crystal  symmetry  method  remark  energy of mixing ΔE$_{mix}$ (reference states: Ba$_{2}$Se$_{3}$ and Ba$_{2}$S$_{3}$, both in space group P-1) [meV per atom]
Ba$_{2}$Se$_{2}$S  P-1, no. 2  DFT-r2SCAN  doubtful: the cell and its end members may not have kept one structure  30.40